Relaxed structures from a DFT study of interstitial O near the interface of orthorhombic Hf0.5Zr0.5O2(100) on amorphous SiO2

They can include metastable forms and reference structures, such as a clean host or a free molecule. Learned potentials proposed many of the starting structures, and made any amorphous part.

A periodic cell (Hf25O175Si37Zr25, charge -2), relaxed in r2SCAN:
262
Lattice="11.3069 0 0 0.0483 11.343 0 0 0 25.8547" pbc="T T T"
O 10.718 10.513 0.083
O 6.645 1.131 0.201
O 4.924 7.664 0.222
Hf 3.14 9.139 0.17
O 9.238 1.961 0.319
O 7.241 8.902 0.312
O 2.417 11.043 0.256
O 4.858 4.207 0.414
O 0.335 6.748 0.381
Zr 2.374 1.777 0.911
Zr 9.121 4.152 0.946
Zr 11.308 8.726 1.04
Hf 1.184 5.02 1.057
Zr 4.619 5.943 1.317
Zr 6.745 10.747 1.323
Hf 10.421 0.692 1.443
Hf 5.851 2.861 1.38
Hf 8.257 7.423 1.401
O 1.989 8.436 1.741
O 4.21 1.681 1.825
O 6.612 6.215 1.847
O 10.931 3.754 1.852
O 8.671 10.839 1.868
O 7.634 3.39 2.442
O 2.969 5.552 2.44
O 0.862 1.126 2.491
O 1.994 3.358 2.522
O 9.921 7.968 2.532
O 8.907 5.647 2.595
O 5.377 10.143 2.568
O 11.023 10.259 2.658
O 6.442 1.123 2.778
O 4.301 7.671 2.796
O 5.218 4.185 3.016
O 0.678 6.179 2.986
O 7.503 8.617 3.028
O 9.738 1.714 3.167
O 2.965 10.911 3.172
Zr 2.44 7.403 3.533
Zr 0.221 2.892 3.645
Zr 7.062 5.183 3.648
Zr 4.564 0.561 3.653
Zr 9.239 9.734 3.689
Hf 7.908 1.863 4.033
Hf 3.37 4.121 3.977
Hf 10.289 6.38 4.007
Hf 5.636 8.635 3.989
Hf 1.208 10.944 3.996
O 3.512 2.082 4.547
O 10.316 4.304 4.55
O 1.241 8.836 4.471
O 5.891 6.564 4.577
O 8.07 11.143 4.572
O 2.778 5.865 5.041
O 0.484 1.338 5.077
O 7.272 3.617 5.078
O 9.565 8.141 5.071
O 5.032 10.408 5.122
O 8.469 5.882 5.248
O 1.649 3.616 5.27
O 3.939 8.145 5.307
O 10.684 10.432 5.28
O 6.172 1.355 5.389
O 4.653 4.301 5.747
O 0.179 6.58 5.746
O 6.953 8.872 5.728
O 9.144 2.071 5.806
O 2.41 11.127 5.809
Zr 2.304 1.853 6.309
Zr 9.101 4.135 6.304
Zr 4.577 6.386 6.265
Zr 0.074 8.681 6.252
Zr 6.839 10.943 6.31
Hf 10.353 0.682 6.619
Hf 1.352 5.191 6.643
Hf 8.113 7.473 6.593
Hf 3.645 9.736 6.637
Hf 5.832 2.944 6.674
O 1.912 8.593 7.148
O 4.127 1.787 7.246
O 10.946 4.032 7.197
O 6.42 6.291 7.165
O 8.67 10.894 7.221
O 0.798 1.192 7.64
O 3.119 5.716 7.686
O 9.885 8.011 7.659
O 5.401 10.283 7.724
O 7.602 3.491 7.751
O 11.037 10.264 7.837
O 8.779 5.739 7.869
O 4.268 8.036 7.913
O 6.521 1.208 8.03
O 1.99 3.441 7.978
O 0.742 6.305 8.374
O 7.511 8.607 8.378
O 3.059 10.867 8.435
O 9.753 1.81 8.466
O 5.22 4.018 8.461
Zr 6.933 5.282 8.929
Zr 2.492 7.477 8.884
Zr 9.215 9.787 8.894
Zr 4.74 0.687 8.998
Zr 0.171 2.938 8.969
Hf 10.203 6.484 9.189
Hf 1.201 10.884 9.151
Hf 5.69 8.761 9.316
Hf 7.92 1.986 9.365
Hf 3.412 4.093 9.369
O 5.681 6.665 9.731
O 1.204 8.82 9.673
O 10.301 4.416 9.852
O 3.528 2.026 10.044
O 8.287 11.332 10.025
O 0.635 1.265 10.14
O 2.725 5.875 10.285
O 9.604 8.21 10.267
O 5.143 10.512 10.315
O 7.287 3.755 10.445
O 8.399 6.039 10.425
O 10.708 10.438 10.378
O 3.883 8.261 10.605
O 6.182 1.507 10.68
O 1.588 3.599 10.679
O 11.31 6.605 11.045
O 7.014 9.002 10.994
O 4.649 4.347 11.097
O 9.155 2.265 11.18
O 2.24 10.878 11.166
Zr 2.169 1.597 11.546
Zr 9.038 4.334 11.505
Zr 4.454 6.455 11.486
Zr 0.142 8.729 11.46
Hf 9.97 0.464 11.679
Zr 6.743 11.011 11.718
Hf 1.22 5.32 11.879
Hf 8.24 7.614 11.858
Hf 5.894 3.087 12.128
O 6.393 6.422 12.196
O 1.824 8.283 12.338
Hf 3.352 9.561 12.324
O 0.252 1.527 12.63
O 10.857 4.046 12.554
O 8.467 11.167 12.65
O 2.99 5.854 12.874
O 9.897 8.236 12.912
O 3.456 1.012 13.014
O 8.785 5.859 13.015
O 10.98 10.39 12.964
O 5.17 10.415 13.13
O 6.068 1.311 13.191
O 7.443 3.848 13.25
O 4.622 7.773 13.246
O 1.877 3.301 13.333
Si 0.258 2.91 13.437
O 4.525 3.46 13.619
Si 6.12 7.282 13.611
O 7.304 8.331 13.579
Si 4.782 0.525 13.82
O 0.782 5.894 13.823
Si 10.344 9.34 14.034
Si 7.819 5.187 14.152
O 2.721 9.901 14.221
Si 3.157 3.542 14.427
Si 2.263 6.161 14.362
O 6.515 6.063 14.661
O 10.979 2.683 14.881
O 0.307 8.784 14.855
O 9.209 9.653 15.149
O 2.88 4.922 15.219
O 2.519 7.476 15.245
Si 1.88 8.973 15.217
O 4.736 0.647 15.454
O 2.88 2.386 15.534
O 8.733 4.954 15.464
O 0.362 0.278 15.96
Si 11.084 1.758 16.2
Si 4.105 1.815 16.414
O 9.555 7.353 16.384
O 5.133 3.076 16.585
Si 9.223 8.933 16.614
O 9.563 1.542 16.698
Si 9.467 5.764 16.666
O 1.782 9.577 16.749
O 10.872 5.03 17.007
Si 0.521 10.506 17.166
O 0.616 2.644 17.262
O 7.792 9.079 17.414
O 10.441 9.666 17.419
O 7.573 3.004 17.452
Si 6.09 3.485 17.818
O 3.656 1.398 17.925
Si 8.816 2.153 17.987
O 8.674 5.564 18.036
Si 11.199 3.841 18.076
O 6.12 5.076 18.152
O 0.693 0.07 18.494
O 9.874 3.138 18.737
O 8.269 0.933 18.875
Si 7.148 8.844 18.914
Si 7.391 5.735 18.955
O 5.606 2.633 19.106
O 0.859 4.38 19.223
O 7.327 7.294 19.289
O 5.567 9.067 19.283
Si 4.24 1.811 19.406
O 1.411 6.952 19.663
O 7.979 9.824 19.884
Si 0.412 11.015 20.03
O 0.825 9.475 20.075
Si 8.602 11.288 20.12
O 4.564 0.467 20.214
O 7.606 4.903 20.309
Si 1.286 5.468 20.314
O 3.357 2.708 20.435
O 10.165 11.151 20.361
O 3.241 8.652 20.547
Si 1.679 8.247 20.615
Si 4.837 8.775 20.735
O 2.741 5.141 20.921
O 1.118 0.625 21.07
O 5.204 4.385 21.233
O 7.899 0.599 21.414
O 5.399 7.427 21.427
Si 3.677 3.953 21.466
O 0.216 5.522 21.532
Si 6.757 4.524 21.627
Si 4.623 0.137 21.814
O 5.177 9.951 21.801
O 7.345 3.125 22.139
O 1.073 7.92 22.078
O 3.202 0.285 22.515
Si 7.21 1.562 22.476
Si 1.648 0.738 22.599
O 5.657 1.129 22.568
O 6.887 5.716 22.712
Si 0.526 6.548 22.771
Si 5.741 6.851 22.91
O 3.483 3.677 23.044
O 1.469 2.245 23.155
O 1.796 5.983 23.588
O 4.462 6.122 23.573
O 0.922 11.097 23.598
O 10.532 6.697 23.691
O 6.302 8.059 23.839
O 8.018 1.365 23.857
Si 2.581 2.912 24.169
O 3.228 8.241 24.232
Si 3.095 6.641 24.306
O 3.398 1.804 24.979
Si 0.907 10.93 25.229
Si 7.854 1.95 25.333
Si 10.242 6.41 25.288
Si 5.896 8.664 25.276
O 1.217 9.223 25.276
O 1.918 3.623 25.533
O 10.686 4.769 25.52
O 5.128 10.071 25.531
O 7.387 3.465 25.634
O 0.555 1.195 25.8
O 8.656 5.916 25.817
O 2.912 6.132 25.845
O 9.702 7.982 25.804

A periodic cell (Hf25O175Si37Zr25, charge +2), relaxed in r2SCAN:
262
Lattice="11.3069 0 0 0.0483 11.343 0 0 0 25.8547" pbc="T T T"
O 2.803 5.982 0.044
O 10.952 5.437 0.122
O 9.752 7.89 0.103
O 11.151 10.232 0.128
O 6.779 1.096 0.184
O 9.362 1.937 0.298
O 4.751 7.778 0.256
O 7.218 8.796 0.259
O 2.465 10.778 0.293
O 4.879 4.184 0.415
Zr 2.444 1.77 0.938
Zr 9.163 4.16 1.008
Hf 1.35 4.921 1.206
Zr 4.62 5.931 1.245
Hf 5.931 2.825 1.344
Zr 0.078 8.565 1.326
Zr 6.893 10.729 1.276
Hf 10.505 0.598 1.422
Hf 8.201 7.389 1.424
Hf 3.701 9.534 1.37
O 8.825 10.738 1.739
O 4.29 1.592 1.784
O 10.987 3.637 1.788
O 6.568 6.21 1.825
O 2.02 8.467 1.82
O 7.734 3.368 2.417
O 0.969 1.051 2.472
O 2.048 3.359 2.49
O 3.079 5.565 2.521
O 5.411 10.127 2.495
O 8.899 5.638 2.55
O 9.885 7.948 2.592
O 6.53 1.078 2.744
O 0.65 6.337 2.725
O 4.239 7.902 2.747
O 11.072 10.219 2.71
O 5.296 4.058 3.008
O 7.51 8.646 2.977
O 3.081 10.74 3.016
O 9.813 1.609 3.115
Zr 4.711 0.582 3.699
Zr 0.245 2.818 3.653
Zr 7.066 5.128 3.67
Zr 2.481 7.372 3.672
Zr 9.297 9.709 3.757
Hf 7.993 1.832 4.037
Hf 3.469 4.072 4.029
Hf 10.305 6.347 4.026
Hf 1.284 10.908 4.018
Hf 5.722 8.601 4.051
O 3.537 2.013 4.469
O 10.381 4.282 4.468
O 5.863 6.538 4.489
O 1.291 8.815 4.46
O 8.102 11.115 4.526
O 0.535 1.285 5.05
O 7.325 3.577 5.055
O 2.811 5.814 5.053
O 9.605 8.107 5.081
O 5.094 10.362 5.072
O 1.71 3.56 5.238
O 8.516 5.847 5.205
O 6.199 1.317 5.327
O 3.973 8.092 5.297
O 10.766 10.391 5.28
O 0.276 6.542 5.634
O 4.708 4.254 5.716
O 7.01 8.828 5.7
O 2.518 11.095 5.707
O 9.212 2.035 5.752
Zr 2.339 1.817 6.33
Zr 9.13 4.098 6.325
Zr 4.609 6.35 6.326
Zr 0.107 8.645 6.307
Zr 6.883 10.918 6.339
Hf 8.158 7.43 6.636
Hf 10.39 0.642 6.654
Hf 5.879 2.896 6.699
Hf 1.387 5.136 6.664
Hf 3.685 9.699 6.658
O 10.979 3.987 7.149
O 6.467 6.229 7.109
O 1.956 8.575 7.125
O 4.173 1.738 7.198
O 8.716 10.833 7.176
O 0.861 1.13 7.609
O 9.941 7.95 7.649
O 7.658 3.441 7.722
O 3.159 5.669 7.672
O 5.45 10.236 7.695
O 8.814 5.696 7.85
O 11.063 10.225 7.845
O 2.02 3.401 7.949
O 4.308 7.985 7.88
O 6.565 1.167 7.981
O 0.77 6.272 8.319
O 7.55 8.552 8.339
O 9.797 1.76 8.422
O 5.258 3.962 8.425
O 3.096 10.826 8.387
Zr 2.535 7.434 8.909
Zr 9.247 9.738 8.927
Zr 4.79 0.645 9.01
Zr 0.212 2.889 8.986
Zr 6.973 5.225 8.952
Hf 10.246 6.422 9.213
Hf 1.252 10.821 9.178
Hf 5.729 8.705 9.33
Hf 7.969 1.93 9.385
Hf 3.45 4.029 9.395
O 5.72 6.608 9.687
O 1.226 8.761 9.651
O 10.334 4.357 9.826
O 3.559 1.968 10.012
O 8.313 11.277 9.975
O 0.665 1.218 10.115
O 9.636 8.156 10.249
O 2.749 5.823 10.262
O 5.169 10.464 10.291
O 7.328 3.702 10.42
O 8.44 5.979 10.419
O 10.743 10.384 10.387
O 3.92 8.206 10.55
O 6.217 1.453 10.645
O 1.634 3.542 10.654
O 7.059 8.955 10.948
O 0.039 6.545 11.03
O 4.69 4.302 11.064
O 2.267 10.825 11.138
O 9.194 2.203 11.155
Zr 9.061 4.282 11.528
Zr 4.468 6.411 11.479
Zr 0.173 8.67 11.484
Zr 2.204 1.537 11.557
Hf 10.024 0.405 11.703
Zr 6.764 10.956 11.726
Hf 1.252 5.262 11.893
Hf 8.267 7.563 11.868
Hf 5.916 3.039 12.149
O 6.405 6.398 12.164
O 1.876 8.216 12.293
Hf 3.386 9.52 12.362
O 10.889 3.984 12.528
O 0.302 1.47 12.607
O 8.492 11.111 12.619
O 3.034 5.793 12.864
O 9.922 8.183 12.902
O 3.497 0.926 12.989
O 8.797 5.809 13.018
O 11.003 10.326 12.977
O 5.22 10.366 13.137
O 6.103 1.26 13.164
O 7.463 3.814 13.236
O 4.635 7.759 13.199
O 1.899 3.248 13.316
Si 0.283 2.85 13.434
O 7.315 8.305 13.542
O 4.529 3.389 13.586
Si 6.128 7.257 13.59
Si 4.826 0.48 13.832
O 0.823 5.841 13.805
Si 10.365 9.271 14.056
Si 7.823 5.153 14.172
O 2.724 9.848 14.207
Si 3.174 3.476 14.43
Si 2.304 6.101 14.363
O 6.502 6.033 14.627
O 10.955 2.596 14.843
O 0.34 8.686 14.828
O 2.909 4.858 15.211
O 2.577 7.423 15.219
Si 1.902 8.902 15.217
O 9.227 9.585 15.158
O 4.787 0.636 15.451
O 2.886 2.307 15.51
O 8.694 4.937 15.502
O 0.333 0.195 15.954
Si 11.029 1.669 16.171
Si 4.125 1.794 16.415
O 9.534 7.31 16.415
O 9.495 1.481 16.629
O 5.086 3.111 16.561
Si 9.222 8.892 16.645
Si 9.44 5.727 16.722
O 1.804 9.507 16.732
O 10.838 4.958 17.006
O 0.564 2.547 17.23
Si 0.546 10.435 17.161
O 7.528 3.037 17.362
O 7.798 9.076 17.446
O 10.464 9.608 17.426
Si 6.066 3.551 17.774
O 3.701 1.368 17.926
Si 8.726 2.122 17.895
Si 11.145 3.739 18.046
O 6.13 5.135 18.136
O 8.686 5.55 18.123
O 0.848 11.292 18.503
O 9.805 3.052 18.687
O 8.099 0.919 18.756
Si 7.093 8.855 18.923
Si 7.375 5.763 19.003
O 5.58 2.744 19.091
O 0.823 4.236 19.199
O 5.479 9.007 19.221
O 7.331 7.324 19.348
Si 4.284 1.829 19.39
O 1.305 6.84 19.609
O 7.814 9.898 19.925
Si 8.465 0.001 20.026
Si 0.336 10.914 19.989
O 0.599 9.341 20.118
O 4.741 0.52 20.198
O 10.088 11.184 20.152
Si 1.186 5.358 20.262
O 3.331 2.644 20.44
O 7.508 4.956 20.392
O 3.096 8.636 20.446
Si 1.558 8.146 20.543
Si 4.698 8.743 20.638
O 2.605 5.066 20.968
O 1.025 0.453 21.113
O 7.983 0.779 21.336
O 5.088 4.408 21.269
O 5.202 7.393 21.392
Si 3.586 3.899 21.463
O 0.074 5.392 21.462
Si 6.631 4.568 21.683
O 5.045 9.89 21.737
Si 4.689 0.122 21.77
O 1.034 7.747 22.038
O 7.203 3.187 22.266
O 3.259 0.393 22.426
Si 7.24 1.596 22.467
Si 1.683 0.654 22.555
O 5.757 0.978 22.639
Si 0.383 6.408 22.68
O 6.665 5.758 22.801
Si 5.535 6.912 22.892
O 3.403 3.631 23.068
O 1.392 2.127 23.18
O 1.572 5.822 23.627
O 10.328 6.574 23.565
O 1.15 10.935 23.647
O 4.223 6.319 23.652
O 8.13 1.401 23.821
O 6.067 8.158 23.813
Si 2.513 2.823 24.155
Si 2.801 6.546 24.373
O 2.731 8.232 24.37
O 1.352 8.626 24.583
O 3.331 1.705 24.985
Si 10.023 6.498 25.142
Si 1.109 10.984 25.245
Si 7.975 1.937 25.303
Si 5.798 8.703 25.289
O 0.783 7.641 25.422
O 1.874 3.533 25.553
O 7.469 3.431 25.679
O 8.585 5.824 25.676
O 5.221 10.167 25.723
O 0.63 1.138 25.792

A periodic cell (Hf25O175Si37Zr25, charge +1, net moment 1 μB), relaxed in r2SCAN:
262
Lattice="11.3069 0 0 0.0483 11.343 0 0 0 25.8547" pbc="T T T"
O 0.72 1.069 0.046
O 1.646 9.952 0.004
O 2.905 5.939 0.122
O 4.997 7.455 0.126
O 6.725 1.035 0.21
O 7.256 8.843 0.23
O 9.316 1.909 0.252
O 0.372 6.84 0.267
O 4.848 4.033 0.395
Hf 3.35 8.865 0.617
Zr 9.128 4.124 0.928
Hf 1.104 5.015 0.961
Zr 11.283 8.767 1.005
Zr 2.447 1.899 1.063
Zr 4.703 5.747 1.299
Zr 6.816 10.644 1.307
Hf 5.968 2.784 1.392
Hf 8.284 7.393 1.369
Hf 10.443 0.694 1.47
O 2.998 10.892 1.69
O 10.937 3.618 1.791
O 6.646 6.173 1.818
O 1.803 8.28 1.837
O 8.73 10.848 1.848
O 4.28 1.655 1.902
O 7.748 3.39 2.442
O 2.06 3.487 2.458
O 9.975 7.985 2.484
O 4.178 8.051 2.538
O 0.97 1.145 2.559
O 8.947 5.658 2.557
O 5.462 10.287 2.646
O 11.052 10.289 2.604
O 3.257 5.665 2.675
O 6.548 1.189 2.786
O 0.706 6.02 2.925
O 7.497 8.668 2.917
O 5.312 4.097 2.985
O 2.988 10.758 3.034
O 9.819 1.663 3.173
Zr 0.279 2.952 3.643
Zr 2.467 7.404 3.59
Zr 7.098 5.177 3.654
Zr 9.238 9.729 3.68
Zr 4.828 0.681 3.777
Hf 3.449 4.153 4.043
Hf 10.335 6.358 3.98
Hf 5.628 8.662 3.953
Hf 8.015 1.885 4.062
Hf 1.078 10.989 4.093
O 5.817 6.582 4.429
O 3.522 2.057 4.495
O 10.306 4.28 4.513
O 1.237 8.867 4.467
O 8.085 11.141 4.546
O 9.581 8.149 5.027
O 0.459 1.386 5.104
O 7.299 3.616 5.076
O 2.762 5.878 5.124
O 5.027 10.416 5.11
O 1.701 3.615 5.241
O 8.487 5.893 5.203
O 3.94 8.148 5.208
O 10.702 10.459 5.249
O 6.184 1.346 5.349
O 2.46 11.129 5.648
O 4.701 4.311 5.725
O 0.194 6.567 5.704
O 6.961 8.862 5.652
O 9.148 2.068 5.82
Zr 2.324 1.864 6.314
Zr 9.116 4.154 6.323
Zr 4.585 6.41 6.277
Zr 0.083 8.658 6.266
Zr 6.874 10.913 6.331
Hf 8.129 7.474 6.583
Hf 3.648 9.737 6.63
Hf 10.358 0.704 6.678
Hf 5.87 2.949 6.701
Hf 1.379 5.191 6.668
O 6.443 6.266 7.091
O 1.934 8.589 7.107
O 4.154 1.78 7.197
O 10.965 4.016 7.167
O 8.695 10.873 7.189
O 0.851 1.164 7.625
O 9.901 7.992 7.63
O 7.639 3.482 7.743
O 3.166 5.705 7.696
O 5.416 10.274 7.694
O 8.79 5.741 7.84
O 4.29 8.031 7.836
O 11.047 10.256 7.82
O 2.01 3.439 7.946
O 6.544 1.204 7.987
O 0.764 6.307 8.343
O 7.518 8.607 8.31
O 9.784 1.788 8.45
O 5.246 3.991 8.434
O 3.063 10.865 8.352
Zr 6.955 5.269 8.933
Zr 2.525 7.471 8.891
Zr 9.229 9.766 8.905
Zr 4.766 0.681 8.99
Zr 0.203 2.932 8.98
Hf 10.224 6.459 9.191
Hf 1.222 10.864 9.157
Hf 5.707 8.747 9.305
Hf 7.941 1.969 9.38
Hf 3.433 4.08 9.378
O 1.21 8.799 9.635
O 5.692 6.65 9.675
O 10.314 4.394 9.826
O 3.537 2.004 10.007
O 8.295 11.311 9.979
O 0.641 1.253 10.123
O 9.618 8.187 10.233
O 2.729 5.865 10.268
O 5.146 10.501 10.283
O 7.304 3.742 10.421
O 8.419 6.015 10.405
O 10.723 10.417 10.369
O 3.901 8.245 10.535
O 6.197 1.488 10.645
O 1.611 3.582 10.647
O 7.039 8.985 10.932
O 11.32 6.578 11.026
O 4.668 4.337 11.065
O 2.25 10.858 11.12
O 9.167 2.238 11.162
Zr 2.183 1.574 11.542
Zr 9.046 4.313 11.513
Zr 4.452 6.447 11.469
Zr 0.161 8.701 11.457
Hf 10.001 0.438 11.686
Zr 6.753 10.988 11.709
Hf 8.25 7.593 11.847
Hf 1.232 5.299 11.883
Hf 5.899 3.067 12.133
O 6.393 6.42 12.155
O 1.862 8.247 12.277
Hf 3.369 9.557 12.329
O 10.871 4.013 12.535
O 0.275 1.499 12.613
O 8.477 11.138 12.616
O 3.02 5.818 12.859
O 9.912 8.205 12.88
O 3.474 0.945 12.976
O 8.783 5.839 13.005
O 10.99 10.351 12.957
O 5.202 10.387 13.116
O 6.08 1.284 13.16
O 7.445 3.838 13.226
O 4.625 7.779 13.192
O 1.891 3.271 13.304
Si 0.272 2.88 13.435
O 7.303 8.332 13.527
O 4.519 3.409 13.588
Si 6.12 7.279 13.577
Si 4.803 0.496 13.813
O 0.81 5.866 13.806
Si 10.358 9.29 14.03
Si 7.815 5.172 14.154
O 2.717 9.87 14.189
Si 3.161 3.494 14.422
Si 2.294 6.12 14.355
O 6.506 6.062 14.623
O 0.332 8.713 14.811
O 10.997 2.64 14.872
O 9.219 9.581 15.138
O 2.896 4.876 15.206
O 2.568 7.444 15.21
Si 1.896 8.923 15.196
O 4.744 0.624 15.438
O 2.865 2.326 15.504
O 8.702 4.921 15.471
O 0.338 0.221 15.956
Si 11.059 1.703 16.192
Si 4.086 1.775 16.41
O 9.547 7.288 16.393
O 9.522 1.513 16.643
O 5.081 3.059 16.582
Si 9.223 8.87 16.613
Si 9.44 5.705 16.696
O 1.794 9.522 16.716
O 10.837 4.951 17.023
Si 0.527 10.435 17.144
O 0.584 2.564 17.276
O 7.521 2.974 17.423
O 7.795 9.032 17.407
O 10.452 9.596 17.404
Si 6.047 3.464 17.815
O 3.633 1.345 17.915
Si 8.758 2.101 17.936
Si 11.153 3.756 18.09
O 8.646 5.509 18.068
O 6.09 5.05 18.166
O 0.793 11.28 18.496
O 9.818 3.053 18.726
O 8.19 0.863 18.787
Si 7.13 8.805 18.897
Si 7.357 5.702 18.98
O 5.554 2.617 19.106
O 5.534 9.02 19.22
O 0.805 4.283 19.253
O 7.314 7.264 19.306
Si 4.21 1.761 19.397
O 1.388 6.852 19.683
O 7.924 9.799 19.887
Si 0.359 10.913 20.006
Si 8.55 11.27 20.06
O 4.561 0.419 20.204
O 0.668 9.352 20.175
Si 1.23 5.372 20.335
O 10.12 11.165 20.285
O 7.53 4.889 20.358
O 3.171 8.67 20.444
O 3.307 2.61 20.46
Si 1.646 8.167 20.604
Si 4.773 8.731 20.644
O 1.102 0.526 21.029
O 2.64 5.019 21.031
O 7.877 0.638 21.345
O 5.118 4.322 21.262
O 5.266 7.357 21.352
Si 3.614 3.837 21.507
O 0.15 5.456 21.551
Si 6.665 4.496 21.657
Si 4.611 0.059 21.789
O 5.127 9.865 21.756
O 1.2 7.787 22.124
O 7.253 3.112 22.215
O 3.185 0.193 22.519
Si 1.633 0.624 22.534
Si 7.175 1.528 22.45
O 5.643 1.023 22.589
O 6.719 5.69 22.759
Si 0.506 6.462 22.773
Si 5.589 6.848 22.853
O 3.473 3.506 23.102
O 1.427 2.082 23.207
O 0.835 10.965 23.51
O 4.266 6.234 23.561
O 1.662 5.855 23.74
O 10.485 6.704 23.65
O 6.172 8.097 23.737
O 8.026 1.304 23.818
Si 2.559 2.732 24.204
Si 2.942 6.561 24.442
O 2.844 8.144 24.678
O 3.286 1.581 25.088
Si 0.672 11.002 25.096
Si 10.241 6.442 25.241
Si 5.891 8.576 25.234
Si 7.907 1.868 25.295
O 1.915 3.52 25.536
O 10.738 4.807 25.547
O 7.426 3.381 25.652
O 5.078 9.925 25.692
O 8.683 5.895 25.781
O 9.693 7.996 25.779
O 10.569 10.494 25.752
